GeF⁺ + Br + 2e⁻ channel in electron ionization of gaseous GeFBr / PBE0-D3(BJ)//ωB97X-D3(BJ) (remark: not checked against measurements) / thermochemical reaction threshold ΔE(0 K): 11.20 eV
amorphous InGaZnO4 of low density (5.24 g/cm³), Zn atom (bonded to 5 O; to 4 O without the defect; 3.48 Å from the defect) at an O vacancy (charge +2; the missing O was bonded to 1 Ga and 2 Zn; nearest metals Zn at 2.1 Å, Zn at 3.1 Å, Zn at 3.3 Å, Zn at 3.4 Å and In at 3.4 Å) / r²SCAN (remark: such values missed their lab check; a learned potential made the glass; includes a lasting rearrangement of the glass) / C_Q(⁶⁷Zn): -13.5 MHz / asymmetry parameter η of the electric field gradient tensor: 0.43
clean (0001) facet of Co, reaction MoOCl4 → MoCl4* + O*, 0.84 nm² cell / rev-vdW-DF2//r²SCAN+rVV10 (remark: not checked against measurements; other bonds change too; the path was followed in a higher electronic state) / adsorbed-product state energy with respect to the isolated reactants (with annealing of the surface): -3.29 eV
the gas-phase dissociative ionization e⁻ + dmae → (CH3)2NCH2CHO + H⁺ + 2 e⁻, parent molecule: 2-dimethylaminoethoxyl radical / B2GP-PLYP-D3(BJ)//ωB97X-D3(BJ) (remark: not checked against measurements) / thermochemical reaction threshold ΔE(0 K): 14.20 eV
gaseous Ta(SH)3, name: tris(sulfanyl)tantalum / ωB97M-V//ωB97X-D3(BJ) (remark: a ground state's spin is unsure; the neutral has a lower form) / cation energy change on optimisation from the neutral molecule's geometry: -0.67 eV / anion energy at the rearranged equilibrium geometry minus that at the neutral geometry: -2.41 eV
freestanding (110)-oriented ZrO$_{2}$ thin film 8 cation layers thick, cut from the ferroelectric orthorhombic Pca2_1 phase, polar axis c, at -1.5% biaxial strain, bare / r²SCAN+rVV10 (remark: not checked against measurements) / effective co-ordination number of cation layer 1, counting inwards from each face and averaging the two: 5.3 / effective co-ordination number of cation layer 2, counting inwards from each face and averaging the two: 6.7 / effective co-ordination number of cation layer 3, counting inwards from each face and averaging the two: 6.9 / effective co-ordination number of cation layer 4, counting inwards from each face and averaging the two: 6.8
B4 ZnO, Se incorporated on the O sublattice / DD-RSH-CAM (remark: the host's gap may be too wide) / (+2/0) charge transition level above the VBM: 1.31 eV / (+2/0) charge transition level below the CBM: 2.63 eV
zinc-blende InP (space group F-43m), vacancy of In, charge -2, spin 1/2, about C3v symmetry, nucleus: In with 4 P at 2.56 Å, 4.79 Å from the atom with the most spin, mean of 3 alike / HSE06 / site spin magnetisation (Voronoi-cell integration): -0.001 electrons / integrated s spin density inside the atomic PAW sphere: -0.001 electrons / p-projected spin magnetization within the atom's PAW sphere: -0.002 electrons / d-orbital spin population in the atom's PAW sphere: 0.001 electrons